{"formula": "rhombohedral LiF2H", "sg": "R-3m, rhombohedral", "case": "(0001) plane strained biaxially by +2%, remaining dimensions unchanged", "xc": "PBE+D3(BJ)", "strain energy [meV atom⁻¹]": 1.869, "average in-plane stress (σxx + σyy)/2 (tensile > 0) [GPa]": 1.710}
{"formula": "cubic Cs2CuAsI6", "sg": "Fm-3m, cubic", "xc": "GGA-PBE", "ΔHf [eV/atom]": -0.82}
{"formula": "SbIn2Bi3", "sg": "P-6m2", "case": "+1.5% biaxial strain in the (10-10) plane", "xc": "GGA-PBE", "remark": "doubtful: the k-mesh, or the interpolation on it, may be too coarse", "DOS within ~0.2 eV of EF [states/eV per atom]": 0.608}
{"formula": "rhombohedral Sb2Se2Te", "sg": "R-3m, rhombohedral", "case": "+3% equibiaxial strain in (0001)", "xc": "PBE+D3(BJ)", "strain energy [meV atom⁻¹]": 11.79, "average in-plane stress (σxx + σyy)/2 (tensile > 0) [GPa]": 2.207}
{"formula": "trigonal Be2Zn2S3Se", "sg": "P3m1, trigonal", "xc": "PET-OMat-S (machine-learned potential)", "bulk modulus [GPa]": 73}
{"formula": "SrCaPb2S6", "sg": "I-42m", "xc": "GGA-PBEsol", "ΔHf [eV/atom]": -0.84}
{"formula": "bcc Cu", "xc": "DFT-LDA", "DOS within ~0.2 eV of EF [states/eV per atom]": 0.306, "Fermi velocity averaged over the Fermi surface [10⁵ m/s]": 10.88}
{"formula": "B2 RhAl", "sg": "Pm-3m, cubic", "xc": "r2SCAN meta-GGA", "remark": "without LO-TO splitting", "top zone-centre optical mode [cm^-1]": 291}
{"formula": "tetragonal lanthanum silver hafnium oxide LaAgHf2O6", "sg": "P4/mmm, tetragonal", "case": "at p = 8 GPa", "xc": "optB88-vdW", "theoretical band gap Eg [eV]": 1.72}
{"formula": "orthorhombic tantalum titanium ruthenium oxide TaTi2RuO8", "sg": "Pmmm, orthorhombic", "xc": "PET-OMat-S (machine-learned potential)", "modulus of rigidity (Hill average) [GPa]": 91.10, "modulus of elasticity (Hill average) [GPa]": 239.5, "polycrystalline Poisson's ratio ν (Hill average)": 0.315, "longitudinal acoustic velocity (polycrystalline average) [km s⁻¹]": 7.325, "S-wave velocity of the polycrystalline material [km s⁻¹]": 3.809, "ΘD (elastic) [K]": 568.1}
{"formula": "trigonal Cd4Hg2S5Te", "sg": "P3m1, trigonal", "xc": "LDA+U", "theoretical band gap Eg [eV]": 0.00}
{"formula": "monoclinic manganese gallium aluminum phosphide Mn4GaAlP4", "sg": "C2/m, monoclinic", "xc": "GGA-PBE", "mean bond length between the P site and its 2 nearest neighbours [Å]": 2.316}
{"formula": "galena (PbS)", "sg": "Fm-3m", "case": "+1.6% uniaxial strain along [001]", "xc": "GLLB-SC", "hole effective mass (harmonic mean over directions) [m₀]": 0.178, "experiment": "unstrained PbS (halite, Fm-3m): hole mass = 0.1 m_e (density-of-states)"}
{"formula": "Ru3Ni", "sg": "P-6m2", "case": "+2% biaxial strain in the (0001) plane", "xc": "WC", "DOS within ~0.2 eV of EF [states/eV per atom]": 1.000, "Fermi velocity averaged over the Fermi surface [10⁵ m/s]": 4.040, "strain energy [meV atom⁻¹]": 19.33, "average in-plane stress (σxx + σyy)/2 (tensile > 0) [GPa]": 11.46}
{"formula": "trigonal hafnium tungsten molybdenum nitride Hf2WMo3N6", "sg": "P3m1, trigonal", "case": "-1.6% [0001] uniaxial strain", "xc": "r2SCAN meta-GGA", "strain averaged over the two transverse directions [%]": 0.540}
{"formula": "trigonal indium scandium aluminum nitride InSc3Al2N6", "sg": "P3m1, trigonal", "xc": "PET-OMAD-S (machine-learned potential)", "ΔHf [eV/atom]": -1.28}